* SiH on the Si-terminated (110) surface of Mo3Si precovered with 5.9 O/nm², periodic surface cell of 1.35 square nanometres: optB88-vdW//rev-vdW-DF2 (remark: the same calculation in rev-vdW-DF2 missed its lab check on clean surfaces; an adsorbed state may be short-lived) coverage-induced change in adsorption energy from the clean surface (positive if weaker) 0.17 eV